Simulation summary

According to DFT-r2SCAN, a (110) slab of ScPtAgIn [F4̄3m, No. 216] (d_slab = 9.3 Å) (remark: doubtful) has a density of states within about 0.2 eV of the Fermi level of 0.503 states/eV per atom.

According to r2SCAN+SOC, the (100) surface of Au4Ag3In2 [C2/m] (8.8 Å film) (remark: doubtful) has a density of states within about 0.2 eV of the Fermi level of 0.300 states/eV per atom.